Simulation summary

HfO2(-111) (monoclinic, clean surface), surface O atom (bonded to 2 Hf, and to Zr of the adsorbate; level with the adsorbate-free surface's top heavy atom) beside the adsorbed product of the step Zr(NMe2)4 → Zr(NMe2)3* + NMe2*, at a coverage of 0.76/nm² by r2SCAN ΔSCF on r2SCAN+rVV10 geometries (remark: its lab check passed, but had no case like this; the product may have lower forms) -> O 1s BE (vs. E_vac of the adsorbate-free surface, one-point calibration to experiment) 535.32 eV, EB(O 1s) − EB(substrate O 1s) -0.16 eV, initial-state term of ΔEB(O 1s) relative to the substrate line -0.19 eV, final-state (screening) contribution to the O 1s binding energy shift from the substrate line 0.03 eV
α-cristobalite SiO2(101) with 4.9 single silanols per nm², surface O atom (bonded to Si, and to Si of the adsorbate; 0.3 Å below the adsorbate-free surface's top heavy atom) beside the adsorbed product of the step O-SiMe(OMe)2* + O3 → O-Si(OMe)2(OOOMe)* (earlier: SiMe(OMe)3 binds at O-H and loses OMe as MeOH), coverage 0.61 per nm² by PBEsol ΔSCF on r2SCAN+rVV10 geometries (remark: its lab check passed, but had no case like this; the product may have lower forms) -> O 1s BE (vs. E_vac of the adsorbate-free surface, one-point calibration to experiment) 538.25 eV, EB(O 1s) − EB(substrate O 1s) 0.31 eV